Simulation summary

Calculations on the reaction N2H4* → NH2NH* + H* on Ru(0001) precovered with 1.9 (EtCp) per nm² (1.59 nm² cell) with harmonic transition-state theory on r²SCAN+rVV10//rev-vdW-DF2 (remark: the same calculation in rev-vdW-DF2 missed its lab check on clean surfaces' barriers; any barrier to entering the layer is left out) yield a log10 of the reactive sticking coefficient at 300 °C, neglecting site blocking by the layer of 0.0.

With harmonic transition-state theory on r²SCAN+rVV10//rev-vdW-DF2, we obtain for the reaction Mo(CH2CHCH2)Cp(CO)2* → MoCp(CO)2* + CH2CHCH2* on Mo(110) precovered with 1.1 (Cp) per nm² (1.75 nm² cell) (remark: the same calculation in rev-vdW-DF2 missed its lab check on clean surfaces' barriers; the saddle has no imaginary mode on a rigid slab; may be too fast, as any rise to the separated fragments isn't counted) a log10 of the reactive sticking coefficient at 300 °C, neglecting site blocking by the layer of 0.0.

With harmonic transition-state theory on optB88-vdW//rev-vdW-DF2, we obtain for O₂* dissociation to 2 O* on Rh(111) pre-covered with 11.9 O atoms/nm² (surface cell area 1.01 nm²) (remark: the same calculation in rev-vdW-DF2 missed its lab check on clean surfaces' barriers; any barrier to entering the layer is left out) a log10 of the reactive sticking coefficient at 300 °C, neglecting site blocking by the layer of -4.4.

With harmonic transition-state theory on rev-vdW-DF2, we obtain for acac loss from adsorbed AlH₂(acac), giving AlH₂* + acac*, on Ir(111) (acac: acetylacetonate) (remark: this method missed its lab check on barriers; the path may rise further; the barrier may be far too high, as the path may not begin at the reactant's lowest pose; only an estimate, as no saddle converged) a log₁₀ of the surface reaction probability per collision from the gas phase at 300 °C of -4.3.